DFT results

When cubic Rh₂ZnAl [#225] (-1% uniaxial strain along [001]) is calculated with HSE, the density of states N(E) averaged over approximately EF ± 0.2 eV is 0.216 states/eV per atom, the average Fermi velocity is 10.12 10⁵ m/s, the strain energy Es is 0.997 meV atom⁻¹ and the uniaxial stress σ (positive in tension) is -2.454 GPa.
We ran MS-B86bl on rhombohedral SrCaNiGa [#160] and found that its density of states N(E) averaged over approximately EF ± 0.2 eV is 0.835 states/eV per atom and its average Fermi velocity is 4.009 10⁵ m/s.
When BaRh3Al2 [P6/mmm] (on the lattice of BaRh3Sn2) is calculated with WC (remark: doubtful: the k-mesh, or the interpolation on it, may be too coarse), the density of states N(E) averaged over approximately EF ± 0.2 eV is 0.561 states/eV per atom.
We ran GGA-PBEsol on ZrAuCu2 [Pmm2] and found that its density of states N(E) averaged over approximately EF ± 0.2 eV is 0.524 states/eV per atom, its average Fermi velocity is 4.880 10⁵ m/s, its Hill-averaged shear modulus GH is 40.18 GPa, its VRH Young's modulus is 110.6 GPa, its ħω_p (directional average) is 5.057 eV and its bulk resistivity × MFP, directional mean is 10.99 10⁻¹⁶ Ω m².
We ran r²SCAN+rVV10 on Ir2Ni [P-3m1] (-2% uniaxial strain along [11-20]) and found that its density of states N(E) averaged over approximately EF ± 0.2 eV is 1.077 states/eV per atom, its average Fermi velocity is 4.504 10⁵ m/s, its spin polarisation in the vicinity of the Fermi level is -22.84 %, its maximum atom-resolved spin moment is 0.525 μB, its strain energy Es is 8.996 meV atom⁻¹ and its uniaxial stress σ (positive in tension) is -11.44 GPa.
We ran DFT-LDA on cubic ScHfRuNi [#216] and found that its density of states N(E) averaged over approximately EF ± 0.2 eV is 0.653 states/eV per atom and its average Fermi velocity is 4.669 10⁵ m/s.
When monoclinic YScZn₄ [#12] (on the lattice of YScAg4) is calculated with HSE, the density of states N(E) averaged over approximately EF ± 0.2 eV is 0.611 states/eV per atom.
When tetragonal ScZr₄TiSi₄ [#83] is calculated with r²SCAN, the density of states N(E) averaged over approximately EF ± 0.2 eV is 0.894 states/eV per atom.
We ran HISS+SOC on NbCdCl4 [C2/m] and found that its density of states N(E) averaged over approximately EF ± 0.2 eV is 0.189 states/eV per atom.
We ran GGA-PBEsol on TiNb2Co [Imm2] and found that its density of states N(E) averaged over approximately EF ± 0.2 eV is 1.158 states/eV per atom, its average Fermi velocity is 2.426 10⁵ m/s, its spin polarisation in the vicinity of the Fermi level is 6.58 %, its Hill-averaged shear modulus GH is 33.78 GPa, its VRH Young's modulus is 95.13 GPa and its maximum atom-resolved spin moment is 0.491 μB.
When ScAu4 [I4/m] is calculated with AM05, the density of states N(E) averaged over approximately EF ± 0.2 eV is 0.286 states/eV per atom.
We ran HSE on hexagonal CaCu₂Ga₃ [#191] and found that its density of states N(E) averaged over approximately EF ± 0.2 eV is 0.247 states/eV per atom.